Calculations on As2 Ga1 In2 P1 (P3m1) with PBEsol (remark: without LO-TO splitting) yield a highest optical phonon frequency at Γ of 315 cm^-1.